First-principles data

- P_Si substituent at a Si dangling-bond site with three N back-bonds near the Si3N4/polar-Al0.25Ga0.75N interfaces, 1.0 Å from the N-face Al0.25Ga0.75N (000-1) interface (interface 2) into the amorphous Si3N4: HSE (remark: one site in one model; this method missed its lab check) E(0/-1) − E_V, with E_V of Al0.25Ga0.75N 3.64 eV